[PET-MAD-S 1.6 (machine-learned potential)] In₂Ir [P6̄2m, no. 189]: bulk modulus B0 = 96 GPa
[DFT (PBEsol)] zinc-blende BeSe [F-43m], +3% shear strain between [001] and [110]: lowest Γ-point phonon frequency excluding acoustic modes (imaginary reported as negative) = 500.4 cm^-1, κl,avg (300 K) = 106.3 W/(m K), Tr(κL)/3 at room temperature with zero isotopic mass variance = 253.4 W/(m K)
[DFT (PBEsol)] NiSrGe₂ [R3̄m, no. 166]: D(E) averaged from about 0.2 eV below to about 0.2 eV above EF = 0.333 states/eV per atom, mean Fermi speed = 6.640 10⁵ m/s, orientationally averaged unscreened plasma frequency = 4.609 eV, Drude ħω_p (ab-plane component) = 5.076 eV, intraband plasma energy for polarisation parallel to the c axis = 3.494 eV, direction-averaged ρλ = 16.42 10⁻¹⁶ Ω m²
[r2SCAN meta-GGA] HgMgSe₂ [P4̄m2, no. 115], ε_biax = +3.6% in the (001) plane, all other strains zero (remark: without LO-TO splitting): ω_max(Γ) = 245 cm^-1
[r2SCAN meta-GGA] RbIF [I4/mmm, no. 139]: lowest Γ-point phonon frequency excluding acoustic modes (imaginary reported as negative) = 36.49 cm^-1
[r2SCAN meta-GGA] LaHO₂ [P2₁/m, no. 11]: E_form = -2.78 eV atom⁻¹
[HSE06 hybrid DFT] Pd2AuZn3 [P4/mmm], +0.5% biaxial strain in the (001) plane: D(E) averaged from about 0.2 eV below to about 0.2 eV above EF = 0.213 states/eV per atom, ΔE vs. the undeformed cell = 0.422 meV/atom, average in-plane normal stress (+ tensile, − compressive) = 0.657 GPa
[HSE06 hybrid DFT] BaPtSn3 [I4mm]: E_form = -0.76 eV atom⁻¹